First-principles data

1. BiInS₃ [R3m], on the lattice of BiInSe3: HSE06+D3 (remark: doubtful) hole conductivity effective mass (directional harmonic mean) 1.086 m_e
2. Co2NiPd [P21/m], on the lattice of Co2NiCu: r2SCAN total magnetic moment per atom 1.2 μB per atom